DFT results

crystal, symmetry, method, result
Au3Cu, Pm-3m, HSE06, minimum optical phonon frequency ω_min at the Γ point (imaginary modes negative) 85.21 cm^-1
WMoPt2, "P4/mmm, #123", HSE06, elastic-constant Debye temperature TD 401.7 K
Ti3Te2Se, R32, HSE06, V/N 19.4 Å³ per atom
Zr4Ge2CN, "P-3m1, #164", r²SCAN, density ρ 6.872 g/cm³; nearest-neighbor distance averaged over all atoms 2.437 Å; lattice parameter a 3.312 Å; c-axis lattice parameter 13.64 Å; average distance from the Ge site to its 12 nearest neighbors 3.092 Å